Simulation summary

Q: What does DD-RSH-CAM give for a Ce-for-Ga substitution in ZnInGaO₄ (zinc indium gallium oxide) (space group R3m, No. 160) (remark: further charges may be stable)?
A: The ZPL for capture of a valence-band hole (initial charge state 0) is 3.70 eV, the reorganisation energy λ for hole capture by a centre of charge 0 is 1.19 eV, the average phonon energy for hole capture in charge state 0 is 78 meV, the lower limit of the Huang-Rhys parameter for hole capture at q = 0 is 15.3, the classical barrier for nonradiative hole capture in charge state 0 is 1.33 eV and the emission peak energy for radiative hole capture in charge state 0 is 2.51 eV.

Q: What does DD-RSH-CAM give for a Hg-on-Cd antisite in Mg₂HgCdS₄ (magnesium mercury cadmium sulfide) (space group I4̄2m, No. 121)?
A: The charge-state transition level (2+/0) referenced to the VBM is 0.70 eV and the charge-state transition level (2+/0) under the CBM is 2.57 eV.

Task: estimate the hybrid DFT (HSE06) result for a Fe-for-In substitution in chalcopyrite InAlAs₂.
Answer: charge-state transition level (0/−) referenced to the VBM 0.59 eV and charge-state transition level (0/−) under the CBM 1.05 eV

Q: What does r²SCAN with HSE06 band edges give for Ni vacancy in SrNiF6 (space group R-3m) (remark: further charges may be stable)?
A: The charge-state transition level (2−/4−) referenced to the VBM is 3.87 eV and the charge-state transition level (2−/4−) under the CBM is 0.07 eV.

Task: estimate the DFT (r2SCAN) result for a N-for-O substitution next to a Mg-for-Al substitution in corundum (Al₂O₃) (remark: Mg_Al–N_O(-2) is lower with its parts further apart).
Answer: binding energy of the complex (Mg_Al⁻ + N_O⁻ → (Mg_Al-N_O)²⁻, energy released on pairing) -1.01 eV

Task: estimate the r²SCAN+U result for the (010) surface of TaVO4 (space group C2/m) (ending in half a plane of TaVO4 over TaVO4).
Answer: outward relaxation of surface V atoms relative to the slab center 0.03 angstrom and outward relaxation of surface Ta atoms relative to the slab center -0.08 angstrom

Q: What does r²SCAN with HSE06 band edges give for a Cd monovacancy in Mg₄CdS₅ (magnesium cadmium sulfide) (space group I4̄m2, No. 119) (growth conditions giving the lowest defect formation energy)?
A: The formation energy (charge -2, Fermi level at VBM) is 6.04 eV.

Q: What does hybrid DFT (HSE06) give for a S-for-O substitution in witherite (BaCO₃) (4c position, (x, y, z) = (0.09, 0.25, 0.6))?
A: The charge-state transition level (+/0) referenced to the VBM is 0.64 eV and the charge-state transition level (+/0) under the CBM is 5.63 eV.

Task: estimate the DFT (r2SCAN) result for the (100) surface of VOs (space group Pm-3m) (ending in half a plane of V over Os).
Answer: mean in-plane tensile surface stress 6.6 N/m

Task: estimate the DFT (r2SCAN) result for the (110) facet of MAB phase Mn₂AlB₂ (terminated by Mn over B).
Answer: mean in-plane tensile surface stress 2.3 N/m

Q: What does DFT (r2SCAN) give for the (001) surface of SrNiGe2 (space group Cmcm) (ending in SrNiGe2 over SrNiGe2)?
A: The workfunction is 3.6 eV.

Task: estimate the RPA+ on r²SCAN's orbitals result for interstitial Na (Naᵢ) diffusion in zircon-type HfSiO₄ (charge state +1) (remark: this method missed its lab check).
Answer: migration energy barrier in the [0 0 1] direction 0.18 eV